| Compound | Symmetry | System | Method | Remark | Result |
|---|---|---|---|---|---|
| tetragonal P42/nmc Hf0.5Zr0.5O2 co-doped with Sc on 6.25% of cation sites and Cl on 3.12% of anion sites | - | 0 GPa, Hf15Zr15Sc2O62Cl2 quasirandom supercell, single configuration | HSE06 | not checked against measurements; the tetragonal cell is distorted, and is tetragonal only on average | computed band gap Eg (counting any defect levels) 5.5 eV |
| lone Pb adatom on the Ru(0001)-(1×1)-H surface with H at the fcc sites | - | - | transition-state theory on RPBE | the same calculation in r2SCAN+rVV10 missed its lab check on barriers; the prefactor is assumed, and may be tenfold off; only a scale, as the barrier is under 3 kT | jump rate per path along the easiest diffusion direction at 25 °C 9.6e+11 s⁻¹; jump rate per path along the easiest diffusion direction at 100 °C 1.7e+12 s⁻¹; jump rate per path along the easiest diffusion direction at 250 °C 3.8e+12 s⁻¹; jump rate per path along the easiest diffusion direction at 400 °C 6.1e+12 s⁻¹ |
| dissociation of adsorbed Ir(CH2CHCH2)3 into adsorbed Ir(CH2CHCH2)2(CH2CHCH) and H on Ir(100) | - | - | r2SCAN+rVV10//rev-vdW-DF2 | this method puts whole depositions too far uphill | energy change of the surface reaction, each species adsorbed on its own -4.18 eV |
| fluorinated monoclinic HfO2(-111), with 18.3 F per nm² | - | one impact of a neutral 50 eV Kr atom, incident along the normal, on a line that passes 1.14 Å from F 1.0 Å above the top and 1.30 Å from Hf 0.5 Å below the top, slab at 0 K | PBEsol on r2SCAN geometries | not checked against measurements; a longer run might end differently; one trajectory, not a mean; too near zero to tell its sign | net impact-induced energy change after slab relaxation, counting departed species at rest and taking the unimpacted slab plus free projectile as zero 0.39 eV |
| clean TiN(100) surface | - | one impact of a neutral 5 eV F atom, incidence along the surface normal, lateral distance 1.08 Å to an N at the top and 1.12 Å to a Ti 0.2 Å below the top, slab temperature 0 K, at peak projectile force | r2SCAN molecular dynamics | the total energy wasn't well conserved; one trajectory, not a mean | kinetic energy carried by the projectile 1.02 eV |
| clean Co(0001) surface | - | surface Co atom (bonded to 9 Co, and to N of the adsorbate; 0.2 Å above the adsorbate-free surface's top heavy atom; one of 2 alike) beside intact adsorbed N2O, at a coverage of 1.19/nm² | r2SCAN ΔSCF on r2SCAN+rVV10 geometries | its calibration, in a metal, may not carry over; at best metastable, as a reacted form is lower; about the mean of a spin-split line | Co 2p3/2 binding energy (referenced to the Fermi level, calibrated to one measured line) 778.35 eV |
| B diffusion along the Σ11 (332)[1-10] symmetric tilt grain boundary in bcc W | - | - | RPBE | the same calculation in r2SCAN missed its lab check | barrier to interstitial diffusion of B along [1-10] 2.32 eV; barrier to interstitial diffusion of B along [11-3] 1.00 eV |
| solution-phase oxidation by HO2⁻ of the Si–Ge linkage in Si(OH)3–Ge(SiH3)3 (a cluster mimicking SiGe, with water as solvent) | - | 1 M etchant, +3 explicit H2O, multi-step oxidation | LC-ωPBE-D3(BJ)/SMD//B3LYP-D4 | this method missed its lab check | Gibbs free energy of the product complex relative to the separated reactants at 25 °C -441.5 kJ/mol |
| w-AlN | - | defect pair of Mg on the Al site and Mg on the Al site, charge 0, spin 1, about Cs symmetry, nucleus: Mg with 4 N at 1.97 to 2.29 Å, part of the defect, 2.02 Å from the atom with the most spin | HSE06 | the isotropic part lacks core polarization | ²⁵Mg principal hyperfine coupling constant of smallest magnitude 4.93 MHz; ²⁵Mg principal hyperfine coupling constant of intermediate magnitude 7.03 MHz; largest-magnitude principal value of the ²⁵Mg hyperfine tensor 7.91 MHz |
| amorphous Ga-Zn-O with Ga:Zn = 1:1 | - | O atom (bonded to 2 Ga and 1 Zn; 3.33 Å from the defect) at an O vacancy holding two H (charge +2; as one H on metal and a hydroxyl; the missing O was bonded to 2 Ga and 1 Zn; nearest metals Ga at 1.5 Å, Zn at 2.4 Å, Ga at 2.5 Å, Zn at 3.1 Å and Zn at 3.3 Å) | r2SCAN | not checked against measurements; a learned potential made the glass; without the cell's charged background, about 0.2 eV higher per unit of positive charge; with the core hole its sign may differ | O 1s binding energy shift in the initial-state approximation, relative to the O mean in the pristine film -0.52 eV; initial-state O 1s core-level binding energy shift relative to the same atom in the defect-free structure 0.18 eV |
| AlCl3* on Al/Ir-terminated IrAl(110) with Ir* preadsorbed at 15.6 nm⁻² | - | 1.02 nm² of surface per periodic cell | r2SCAN+rVV10//rev-vdW-DF2 | the same calculation in rev-vdW-DF2 missed its lab check on clean surfaces; an adsorbed state may be short-lived | surface binding energy of the adsorbate, Eb (negative if bound) -2.55 eV; change in adsorption energy relative to the clean surface (positive = weaker binding) -0.26 eV |
| corundum (Al2O3) | - | C on the O site, total spin moment of 0 μB in the +4 charge state and 1 μB in the +3 charge state | DD-r2SCAN | it has rearranged away from the named sites; the same atoms are lower as another defect; an unsure charge correction; such barriers missed their lab check, and real ones can be far lower | height of the crossing point above the initial-state minimum in the configuration coordinate diagram, hole capture at q = +3 0.06 eV; Marcus hole-capture barrier, q = +3 0.03 eV |
| amorphous indium gallium zinc oxide with an atomic ratio of In:Ga:Zn = 2:1:2 | - | In atom (bonded to 5 O and 1 H; to 6 O without the defect; 2.22 Å from the defect) at an O vacancy holding two H (charge 0; as two H on metals; the missing O was bonded to 3 In and 1 Zn; nearest metals In at 2.0 Å, Zn at 2.1 Å, In at 2.2 Å, In at 2.3 Å and Zn at 3.6 Å) | LAK on r2SCAN geometries | such values missed their lab check, which had only other elements; a learned potential made the glass | ¹¹⁵In NQCC (C_Q) 188 MHz |
| SiC | F-43m | N_C substitutional defect at a 90° Shockley partial with Si core, Burgers vector 1/6⟨112⟩, line along ⟨110⟩, glide plane (111), core structure: glide set, with the double-period reconstruction, one defect per 12.3 Å of line | r2SCAN | this method missed its lab check in Si | Eb to the dislocation (q = +1, Eb > 0 attractive) 0.36 eV |
| amorphous Ga-Zn-O with Ga:Zn = 5:1 | - | Ga atom (neighbours O at 1.87, 1.89 and 1.92 Å; H at 1.81 Å; nearest metal Ga at 2.62 Å; 1.58 Å from the defect) at an O vacancy holding one H (charge 0; as H on metal; the missing O was bonded to 2 Ga and 1 Zn; nearest metals Ga at 1.6 Å, Ga at 1.9 Å, Zn at 2.3 Å, Ga at 3.0 Å and Ga at 3.3 Å) | r2SCAN | a learned potential made the glass; this form is never the stable one in HSE06 | site-projected s spin magnetisation (PAW sphere) 0.028 electrons; p-electron spin moment of the atom within its PAW sphere 0.035 electrons; d-projected spin population within the atomic PAW sphere 0.020 electrons |
| amorphous indium gallium zinc oxide with an atomic ratio of In:Ga:Zn = 2:1:3 | - | Zn atom (bonded to 4 O; 2.80 Å from the defect) at interstitial H (charge -1; as H on metal; nearest metals Zn at 1.6 Å, Zn at 1.7 Å, Zn at 2.8 Å, Zn at 2.8 Å and Ga at 3.0 Å) | HSE06 on r2SCAN geometries | such values missed their lab check; a learned potential made the glass; usually not the lowest form at this charge | ⁶⁷Zn quadrupolar coupling constant C_Q 24.3 MHz |
| wurtzite GaN | P63mc | Fe on Ga's site next to In on Ga's site, net spin 4 μB at charge +1 and 5 μB at charge 0 | HISS | such values missed their lab check | vertical luminescence energy for conduction-band electron capture, initial defect charge +1 3.56 eV; vertical photoionisation energy for hole release from charge state +1 0.50 eV |
| shorted MIM capacitor with a wurtzite AlN(0001) dielectric and Pt(111) electrodes | - | 8 cation planes thick, fcc Pt strained to fit the film, abrupt single-domain model, with 1/3 H added for each outermost cation at its top interface, polarized away from the top interface, at the interface that the polarization points away from | r2SCAN+rVV10 | not checked against measurements; an electrode reconstructed | distance between the film's outermost cation plane and the first electrode plane 2.97 angstrom; rumpling of the electrode's first atomic plane 0.63 angstrom; net charge of the nearer electrode half by Bader partitioning, normalised to interface area 0.52 e/nm²; average Bader charge per H atom in the film's outermost H layer 0.40 e; average Bader charge per N atom in the film's outermost N layer -2.01 e; largest outward offset of the film's H from its terminal cation layer 1.42 angstrom |
| BeSe(111) surface | F-43m | asymmetric Be/Se-terminated (1×1) slab, 20.9 Å thick, cut across a 2.24 Å interlayer gap and relaxed | r2SCAN | may depend on the slab's thickness; on a k-mesh that may miss the band edges | computed energy gap of the slab with surface states taken into account 0.00 eV |
| amorphous Ga-Zn-O with Ga:Zn = 1:2 | - | O atom (bonded to 2 Ga and 1 Zn at 1.84 to 2.02 Å), quenched structure 7, no defects | r2SCAN with semicore states | such values missed their lab check; a learned potential made the glass | oxygen-17 quadrupolar coupling C_Q 4.64 MHz |
| reaction MoO2(acac)2* + O* → MoO2(CH3C(O)CHC(CH2)O)(acac)* + OH* on Mo(321) | - | acac: acetylacetonate | optB88-vdW//rev-vdW-DF2 | the same calculation in rev-vdW-DF2 missed its lab check; the barrier may be far too high, as the path may not begin at the reactant's lowest pose | activation energy relative to the separately adsorbed reactants 1.46 eV |
| amorphous In-Zn-O with In:Zn = 5:1 | - | In atom (bonded to 6 O; to 7 O without the defect; 2.91 Å from the defect) at interstitial H (charge +1; as a hydroxyl; nearest metals Zn at 2.5 Å, In at 2.6 Å, In at 2.7 Å, In at 2.9 Å and In at 3.1 Å) | r2SCAN | not checked against measurements; a learned potential made the glass; without the cell's charged background, about 0.2 eV higher per unit of positive charge; with the core hole its sign may differ | In 1s binding energy shift in the initial-state approximation, relative to the In mean in the pristine film 0.16 eV; initial-state In 1s core-level binding energy shift relative to the same atom in the defect-free structure -0.09 eV |
| substrate-free Hf0.5Zr0.5O2 film 8 cation layers thick, cut parallel to the (201) plane of the antipolar Pbca crystal | - | indices based on a 10.0 × 5.2 × 5.1 Å unit cell, layered Hf/Zr ordering, 6 adsorbed H2O per face, 75 Å² surface cell | r2SCAN+rVV10 | not checked against measurements | in-plane surface stress τ in the direction of the 5.24 Å cell vector (positive in tension) -0.53 N/m; in-plane surface stress normal to the 5.24 Å lattice vector (positive = tensile) 0.47 N/m; absolute shear surface stress along the 5.24 Å lattice vector 0.24 N/m |
| MgSiO3 with an amorphous structure | - | reaction Mg-O + NH3 → Mg-NH2 + H-O of one molecule with one Mg-O bond, attack at Mg in 5-fold O coordination, breaking a typical 2.09 Å bond to O, which has 1 Si and 3 Mg nearest neighbors and bond angles of 91°, 95° and 104° with that bond | r2SCAN on r2SCAN+rVV10 geometries | barely checked against measurements; a learned potential made the glass; other bonds change too; probably about 0.2 eV too low, to judge by coupled cluster on molecules; the search is unsure in glasses with a metal; a higher saddle may lie on the way | energy of the transition state with respect to the separated reactants (free molecule and glass) 2.70 eV |